| Compound | Case | Method | Remark | min(apc, bpc, cpc) [Å] | Intermediate pseudocubic lattice parameter [Å] | Longest pseudocubic lattice constant [Å] |
|---|---|---|---|---|---|---|
| tetragonal (P42/nmc) Hf0.5Zr0.5O2 with N on 6.25% of the anion sites and compensating vacancies on 3.12% of the O sites | stress-free, one quasi-random Hf16Zr16O58N4 cell | PBEsol | not checked against measurements | 5.072 | 5.072 | 5.131 |
| indium and tantalum co-doped Hf0.5Zr0.5O2, monoclinic P21/c polymorph, 12.5% and 12.5% of cation sites respectively | stress-free, one quasi-random Hf12Zr12In4Ta4O64 cell | PBEsol | not checked against measurements | 5.104 | 5.185 | 5.279 |
| antipolar orthorhombic (Pbca) HfO2 with Sr on 3.12% of the cation sites and compensating vacancies on 1.56% of the O sites | clamped to the polar phase's (111) plane at -2% biaxial strain, in its own lowest orientation, one quasi-random Hf31SrO63 cell | LDA | not checked against measurements | 4.927 | 4.994 | 5.150 |
| P42/nmc tetragonal ZrO2 containing 6.25% lanthanum and 6.25% tantalum on the metal sites | clamped to the polar phase's (001) plane at 0% biaxial strain, in its own lowest orientation, one quasi-random Zr28La2Ta2O64 cell | r2SCAN+rVV10 | not checked against measurements | 5.097 | 5.114 | 5.290 |
| P21/c monoclinic phase of Hf0.5Zr0.5O2 with Ba dopants at 6.25% of cation sites and charge-neutralizing O vacancies at 3.12% of sites | clamped to the polar phase's (001) plane at +2% biaxial strain, in its own lowest orientation, one quasi-random Hf15Zr15Ba2O62 cell | r2SCAN+rVV10 | not checked against measurements | 5.136 | 5.148 | 5.403 |
| monoclinic (P21/c) HfO2 with Ce on 6.25% of the cation sites | clamped to the polar phase's (001) plane at 0% biaxial strain, in its own lowest orientation, one quasi-random Hf30Ce2O64 cell | r2SCAN+rVV10 | not checked against measurements | 5.046 | 5.252 | 5.268 |
| antipolar ZrO2 (orthorhombic, Pbca, No. 61) with cation-site occupancies of 6.25% Gd and 3.12% Ce and a compensating O-site vacancy fraction of 1.56% | stress-free, one quasi-random Zr29Gd2CeO63 cell | r²SCAN | not checked against measurements | 5.088 | 5.150 | 5.292 |
| P21/c monoclinic phase of ZrO2 with Si dopants occupying 6.25% of cation sites | clamped to the polar phase's (111) plane at +2% biaxial strain, in its own lowest orientation, one quasi-random Zr30Si2O64 cell | LDA | not checked against measurements | 4.924 | 5.112 | 5.246 |